Simulation summary

PBE+U run on rock-salt TiN (space group Fm-3m) finished: density of states within about 0.4 eV of the Fermi level = 0.386 states/eV per atom
PBE+D3(BJ) run on Sn2ZnO3 (space group P2_1/m), 2D form, 2-layer slab finished: mean distance to the nearest neighbour = 2.076 Å, height between the outermost atoms = 7.448 Å, mean spacing of the layers = 4.733 Å
optB88-vdW run on PtSeTe(11-20) (space group P3m1), 3.9 Å thick film finished: calculated smallest direct gap = 0.846 eV
PET-OMAD-S (machine-learned potential) run on Ta2Si(101) (space group I4/mcm), 5.8 Å thick film finished: surface energy = 2.74 J/m2
PBEsol run on Cr3Te4 (space group C2/m), (110) surface, 11.2 Å film finished: net moment = 1.43 μB/atom
PBE run on ScAlO3 (space group R3c) (remark: doubtful) finished: mean electron mass = 2.80 m_e
PBE run on CaSb2 (space group Cmcm), (100) surface, 11.4 Å film finished: density of states within about 0.2 eV of the Fermi level = 0.457 states/eV per atom
PBE run on La3LuO6 (space group P3m1) finished: energy of formation = -3.45 eV/atom
PBE0@PBE run on Sn2S3Se (space group Pmc2_1), 2D form, 1 layer thick (remark: doubtful) finished: ionization energy = 7.12 eV
PBE run on Sc2InN3 (space group P-3m1) finished: volume = 12.0 Å³/atom
PBE run on LiC (space group Immm), point defect N_{C}, 1 out of 16 (remark: doubtful: the moment doesn't fit the electron count, so bands are partly filled on this k-mesh) finished: net spin moment of the cell = 0.778 μB, largest spin moment on one atom = 0.069 μB
r2SCAN run on VNi2, (001) slab, ca. 8 Å thick, outermost nickel exchanged for platinum finished: work function = 5.16 eV
PBEsol+D3(BJ) run on LaSO(110) (space group Cmce), 5.4 Å thick film finished: electron affinity = 1.72 eV
PBE+D3(BJ) run on GeSiN2O (space group Cm), (010) surface, 6.0 Å film finished: calculated band gap = 1.68 eV
PBE run on NiAgAl2 (space group C2/m) finished: lattice constant a = 8.494 Å, lattice constant b = 2.845 Å, lattice constant c = 4.956 Å, density = 6.247 g/cm³, mean distance to the nearest neighbour = 2.564 Å, β of the conventional cell = 101.8 °
PBE+D3(BJ) run on WMo2S3Se3 (space group Cm), 2D form, 2-layer slab finished: hole mass (harmonic mean over directions) = 1.156 m_e